Calculated properties

Sr8Ca7AgO16 [C2/m] by r2SCAN0 => volume 15 Å³/atom
La2BeGeO6 [Fm-3m] by HSEsol => calculated band gap 5.0 eV
α-PbO2 [Pbcn] by r2SCAN+rVV10 => density 9.79 g/cm³, energy above competing phases -56 meV/atom, cohesive energy 3.96 eV/atom, states at Fermi level 0.02 per eV per atom; vs lab value: density = 9.8 g/cm³ (α (columbite), X-ray); PbO2 (P42/mnm): cohesive energy = 3.34 eV per atom (heats of formation)
TlCa2NbO6 [P2_1/c] by DFT (PBEsol) => net moment 0.0 μB/atom
MgCdSb4SiBr8 [Cm] by r2SCAN+rVV10 => net moment 0.0 μB/atom
YCr4C4 [I4/m] by DFT (r2SCAN) => shear modulus 108 GPa, Young's modulus 275 GPa
Bi2MgO6 [P321] by DFT (r2SCAN) => density 8.07 g/cm³, energy above competing phases 52 meV/atom, cohesive energy 3.94 eV/atom
Mg2CdZn2S5 [C2] by HSE06 with spin-orbit coupling where it matters, at 300 K => density-of-states mass of the holes in HSE06 1.98 mₑ
Y4Al2C5 [P2/m] by DFT (r2SCAN) => volume 15 Å³/atom
Ca3Sn2Se5 [I4/mmm] by the study of doping limits (r2SCAN+rVV10, against HSE06's band edges) => p-type doping limit above the valence-band top -1.40 eV, n-type doping limit below the conduction-band bottom 0.35 eV
BeZnGe2As4 [I-4] by DFT (r2SCAN) => volume 21 Å³/atom
Ta3GeSi5 [C2] by DFT (r2SCAN) => net moment 0.0 μB/atom
(105)-oriented LuTi2N2 surface [Immm] by DFT (PBEsol) => surface energy 1.8 J/m2
K2Ca(HF2)4 [P4/nnc] by hybrid DFT (HSE06) => calculated least direct gap 9.74 eV
Cs2K5SbTe2 [I4/mmm] by DD-r2SCANH with spin-orbit coupling => excess of the least direct gap over the band gap by DD-r2SCANH 0.00 eV
PbSi2O5 [P2_1/c] by hybrid DFT (HSE06) => energy of formation -2.4 eV/atom
V3Ni13Cu2 [Cmmm] by DFT (r2SCAN) => shear modulus 98 GPa, Young's modulus 257 GPa
IrPSe [P2_13] by r2SCAN+rVV10 => energy of formation -0.7 eV/atom
BaPtAu4 [P-6m2] by DFT (r2SCAN) => net moment 0.0 μB/atom
Tl2TeCl6 [Fm-3m] by hybrid DFT (HSE06) => calculated band gap 3.1 eV
SrPd5Sn3 [Cmcm] by r2SCAN+rVV10 => bulk modulus 101 GPa
(010)-oriented HfZr2 surface [Cmcm] by DFT (r2SCAN) => surface energy 1.9 J/m2
LiAl2O2N [Cmc2_1] by r2SCAN+rVV10 => energy of formation -2.5 eV/atom
(100)-oriented Ba2Bi2O5 surface [P2_1/c] by DFT (r2SCAN) => surface energy 0.3 J/m2
ZrO2 [P2_1/m] by DFT (r2SCAN) => Debye mean of the sound speeds 3.49 km/s, highest sound speed in any direction 7.03 km/s, lowest sound speed in any direction 2.00 km/s, acoustic impedance of a polycrystal 30.5 MRayl, least lattice thermal conductivity at 300 K by Cahill's model 1.08 W/(m K)
(100)-oriented Sr3CaTa2O9 surface [P2_1/c] by DFT (r2SCAN) (remark: perhaps lowered by a distortion) => surface energy 1.3 J/m2
Nd2Si2O7 [P4_12_12] by hybrid DFT (HSE06) (remark: 4f levels left out) => calculated least direct gap 6.29 eV, calculated band gap with spin-orbit coupling 6.22 eV
PbTcO3 [C2/c] by DFT (r2SCAN) => shear modulus 55 GPa, Young's modulus 145 GPa
Hf7TeO16 [P1] by DFT (r2SCAN) => energy of formation -3.4 eV/atom
CsMn6Ir4As2 [I4/mmm] by DFT (r2SCAN) => shear modulus 56 GPa, Young's modulus 134 GPa
LiMg4RhF12 [Cmm2] by DFT (r2SCAN) => energy of formation -3.3 eV/atom
In3AsSe3 [Cm] by r2SCAN+rVV10 => binding energy of the indirect exciton with the ions' screening 0.0089 eV, binding energy of the lowest exciton with the ions' screening 0.0089 eV, radius of the lowest exciton with the ions' screening 62.7 Å, share by which the ions weaken the binding of the lowest exciton, be it direct or indirect 53 %, phonon energy under which nine tenths of the ions' screening lies 31 meV